Calculated properties

Task: estimate the MACE-MPA-0 (machine-learned potential) result for a neutral zinc-on-yttrium antisite (ZnY) in In₆YZn (space group P4/mmm, No. 123) (32-atom cell, from the pure elements).
Answer: formation energy 1.97 eV